crystal  space group  case  theory  remark  a_iso(¹¹⁹Sn) [MHz]  anisotropic ¹¹⁹Sn hyperfine coupling constant b (A∥ = a + 2b) [MHz]
rutile O2Sn  P4_2/mnm  Zn replacing Sn complexed with Nb replacing Sn, charge 0, spin 1/2, about Cs symmetry, nucleus: Sn with 6 O at 2.01 to 2.14 Å, 2.14 Å from the atom with the most spin  PBEsol on HSE06 geometries  the isotropic part lacks core polarization  162  3.59